First-principles data

At the harmonic transition-state theory on r²SCAN+rVV10//rev-vdW-DF2 level, the reaction Si2H6* → SiH3SiH2* + H* on Mo(110) precovered with 7.1 F per nm² (1.12 nm² cell) (remark: the same calculation in rev-vdW-DF2 missed its lab check on clean surfaces' barriers; the barrier may be far too high, as the path may not begin at the reactant's lowest pose; the layer rearranges into a higher form than its reference, and a lower one may exist) shows a log10 γ (reaction probability per gas-phase collision with the surface, no blocking by the layer, 300 °C) of 0.0.
According to harmonic transition-state theory on RPBE//rev-vdW-DF2, NH3* → NH2* + H* on Ru(0001) already carrying 11.8 × 10¹⁴ O adatoms/cm² (simulation cell of 1.02 nm² in the surface plane) (remark: any barrier to entering the layer is left out) has a log10 γ (reaction probability per gas-phase collision with the surface, no blocking by the layer, 300 °C) of -10.2.
According to harmonic transition-state theory on optB88-vdW//rev-vdW-DF2, the reaction HCN* → CH* + N* on Rh(111) precovered with 2.0 CN per nm² (1.01 nm² cell) (remark: the same calculation in rev-vdW-DF2 missed its lab check on clean surfaces' barriers; any barrier to entering the layer is left out) has a log10 γ (reaction probability per gas-phase collision with the surface, no blocking by the layer, 300 °C) of -0.4.